Computed values

At the r²SCAN+rVV10 level, one Ga adatom on H-terminated Ru(0001) with H in every fcc hollow shows a shortest distance to an H atom at the transition state of the lowest-barrier hop of 2.17 Å, a Δz from the clean surface's topmost atom, at the saddle point of the hop with the lowest activation energy of 1.61 Å, a q_Bader at the saddle point of the easiest hop of 0.49 e and a size of the adatom's Hirshfeld spin moment at the activated state of the easiest hop of 0.00 μ_B.